## gas-phase ligand exchange Ni(CH2CHCH2)Cp + SiH3N(CH3)2 → Ni(N(CH3)2)Cp + SiH3CH2CHCH2
ωB97X-D3(BJ) results
r(Ni–N) for the bond formed in the first product: 1.79 Å
Mayer bond order (MBO) of the newly formed Ni–N bond in the first product: 1.02
q_Hirshfeld(Ni) in product 1: 0.25 e
distance between the newly bonded Si and C atoms in the second product: 1.88 Å
Mayer bond order of the new Si-C bond in the second product: 1.03
Hirshfeld charge at the Si center of the second product: 0.31 e